Calculated properties

Al2GaBAs4 (Pmm2), Si_Ga center, 1 of 4 replaced
functional: LAK
remark: doubtful: it includes the strain energy of another functional's geometry
substitution energy: 1.94 eV

Ru2LaBaGe2 (P4mm), Ni_Ru center, 1 of 8 replaced
functional: r²SCAN
substitution energy: 0.32 eV

tetragonal Pt2Si, Cd_Si center, 1 of 8 replaced
functional: r²SCAN
remark: doubtful: the cell's symmetry or starting geometry may have kept it from a lower structure
substitution energy: 2.30 eV

TiCoSi (P-62m), Pt substituting for Si (next to 3 Co and 6 Ti), 1 in 9
functional: HSE06
substitution energy: 1.56 eV

WV6Si (Pm-3), Hf_V center, 1 of 24 replaced
functional: HSE06
substitution energy: 1.27 eV

SrLa2AlO (P2/m), B substituting for O, 1 in 6
functional: r2SCAN+D4
substitution energy: 7.35 eV

Ag2Mg13 (P-1), Pb_Ag center, 1 of 6 replaced
functional: LDA
remark: doubtful: it includes the strain energy of another functional's geometry
substitution energy: 0.55 eV

In2ZnMg6 (P-62m), Al_Mg center (12-fold site), 1 of 18 replaced
functional: GGA-PBEsol
substitution energy: 0.21 eV

AlSc2N (P63/mmc), In_Al center, 1 of 8 replaced
functional: HSE06
substitution energy: -0.22 eV

NaCa2AgBr6 (R3), Lu substituting for Ca (site 1 of 2), 1 in 6
functional: r²SCAN
substitution energy: 2.36 eV

Au4ScCa3 (P4/mmm), Ag_Au center (14-fold site), 1 of 16 replaced
functional: r²SCAN
substitution energy: 1.08 eV

Ti3SnO8 (P2), Cl substituting for O (site 2 of 4), 1 in 32
functional: r²SCAN
substitution energy: 3.65 eV

GaZn2AgO4 (I-42m), Mg_Ag center, 1 of 4 replaced
functional: r²SCAN
substitution energy: -3.94 eV

AlCuNiCo (F-43m), Sn_Al center, 1 of 8 replaced
functional: GGA-PBEsol
substitution energy: 0.90 eV

MoTa6C7 (C2/m), vanadium replacing tantalum (site 1 of 3), 1 of 18 replaced
functional: GGA-PBEsol
substitution energy: 0.49 eV

ordered Mg0.4Cd0.6S0.2Te0.8 (Cm), Be_Mg center, 1 of 6 replaced
functional: SOGGA
remark: doubtful: it includes the strain energy of another functional's geometry
substitution energy: 1.08 eV

CuAu-ordered InCuS2 (P-4m2), Pt_Cu center, 1 of 8 replaced
functional: r²SCAN
substitution energy: 1.52 eV

LaPt4Zn (F-43m), Ni substituting for Pt, 1 in 16
functional: MACE-MPA-0 (machine-learned potential)
substitution energy: 0.26 eV

α-PbO2-type GeO2 (Pbcn), B substituting for Ge, 1 in 8
functional: WC
remark: doubtful: it includes the strain energy of another functional's geometry
substitution energy: 1.43 eV

D022 Al3Nb, Co_Al center (site 2 of 2), 1 of 27 replaced
functional: GGA-PBEsol
substitution energy: 1.15 eV

Pa3P4 (I-43d), Se_P center, 1 of 16 replaced
functional: HSE06
substitution energy: 0.01 eV

chalcopyrite-type CuPN2, Be_Cu center, 1 of 8 replaced
functional: GGA-PBEsol
substitution energy: 0.29 eV

Si7CGe6 (R3), Ga_Si center (site 2 of 3), 1 of 14 replaced
functional: HSE06
remark: doubtful: it includes the strain energy of another functional's geometry
substitution energy: 0.53 eV

orthorhombic MgSiN2 (Pna21), Y_Mg center, 1 of 8 replaced
functional: GGA-PBEsol
substitution energy: 1.65 eV